[G0W0 from r2SCAN] BiO2F (P4/mmm): narrowing of the bands at the Fermi level by G0W0 from r2SCAN = -1 %, occupied bandwidth by G0W0 from r2SCAN = 12.22 eV, quasiparticle weight Z at the Fermi level by G0W0 from r2SCAN = 0.48